Simulation summary

[GW (G0W0 from PBE)] Ga2Al2AsP3 (space group Fmm2), +2% uniaxial strain along [010]: computed band gap = 1.96 eV
[PW91] Sb2ScAlO6 (space group C2/m): E_form = -2.06 eV/atom
[GW (G0W0 from PBEsol)] NaYF4 (space group R-3m): computed smallest direct gap = 10.58 eV
[PBE] Hf5CN4 (space group R-3m), +0.75% [1-100] uniaxial strain: average volume per atom = 11.9 Å^3/atom
[rev-vdW-DF2] NiSiF6 (space group P4/mmm): average volume per atom = 14.7 Å^3/atom
[PBE] MgIn2N2 (space group R-3m) (remark: doubtful: the gap is so narrow that the bands may be crossed or inverted): computed smallest direct gap = 0.164 eV
[PBEsol] L12 NbCo3 (space group Pm-3m): softest optical mode frequency at q = 0 (negative if unstable) = 191.9 cm^-1
[PBE] Ta2NbSbO10 (space group Pm), +1% [100] uniaxial strain: strain energy Es = 1.326 meV/atom, uniaxial stress (+ tensile, − compressive) = 3.206 GPa